DFT results

With r²SCAN, we obtain for tetragonal CaIn4Mg3 [#123] a real part ε1 of the complex permittivity for 633 nm light of -19 and an imaginary part of the dielectric function at 633 nm of 12.
With r²SCAN, we obtain for MgIr2Al3 [Cmmm] a real part ε1 of the complex permittivity for 633 nm light of -4.0 and an imaginary part of the dielectric function at 633 nm of 4.2.
Calculations on trigonal AlLa2Pt6 [#164] with r²SCAN yield a real part ε1 of the complex permittivity for 633 nm light of 7.2 and an imaginary part of the dielectric function at 633 nm of 26.
With r²SCAN, we obtain for Cu2ZrIn [Fm-3m] a real part ε1 of the complex permittivity for 633 nm light of 1.0 and an imaginary part of the dielectric function at 633 nm of 17.
Calculations on tetragonal CuGe3Pt4Y2 [#115] with r²SCAN yield a real part ε1 of the complex permittivity for 633 nm light of -3.6 and an imaginary part of the dielectric function at 633 nm of 14.
Calculations on cubic AlCSm3 [#221] with r²SCAN yield a real part ε1 of the complex permittivity for 633 nm light of 8.7 and an imaginary part of the dielectric function at 633 nm of 20.
Calculations on tetragonal ScV2 [#139] with r²SCAN yield a real part ε1 of the complex permittivity for 633 nm light of 13 and an imaginary part of the dielectric function at 633 nm of 23.
Calculations on orthorhombic Ir2La3Si3 [#63] with r²SCAN yield a real part ε1 of the complex permittivity for 633 nm light of 3.9 and an imaginary part of the dielectric function at 633 nm of 16.
With r²SCAN, we obtain for monoclinic C2PTe3Y6 [#12] a real part ε1 of the complex permittivity for 633 nm light of 12 and an imaginary part of the dielectric function at 633 nm of 8.3.
Calculations on SrAu2Sn2 [I4/mmm] with r²SCAN yield a real part ε1 of the complex permittivity for 633 nm light of 6.8 and an imaginary part of the dielectric function at 633 nm of 21.
Calculations on tetragonal HfRh4Zn2Zr [#123] with r²SCAN yield a real part ε1 of the complex permittivity for 633 nm light of -5.7 and an imaginary part of the dielectric function at 633 nm of 15.
With r²SCAN, we obtain for tetragonal P3ScY2 [#139] a real part ε1 of the complex permittivity for 633 nm light of 8.4 and an imaginary part of the dielectric function at 633 nm of 12.